crystal, system, theory, remark, result
cubic diamond (C), "gold on a lattice site, charge +1, spin 1, about C3v symmetry, nucleus: C with 4 C at 1.49 to 1.57 Å, 2.6 Å from the atom with the most spin, mean of 6 alike", r2SCAN on HSE06 geometries, in a test radical the isotropic part was over 25% off the all-electron value, A_iso(¹³C) -5.57 MHz; b(¹³C) (where A∥ = a + 2b) 0.83 MHz
4H-SiC, "rhodium dopant on a silicon site, 4H polytype, charge -2, spin 3/2, on the hexagonal site of Si, about C3v symmetry, nucleus: C with 3 Si at 1.82 Å and 1 Rh at 2.09 Å, 2.09 Å from the atom with the most spin", PBEsol on HSE06 geometries, -, A_iso(¹³C) 5.63 MHz; b(¹³C) (where A∥ = a + 2b) 3.94 MHz; Voronoi spin population of the atom 0.180 electrons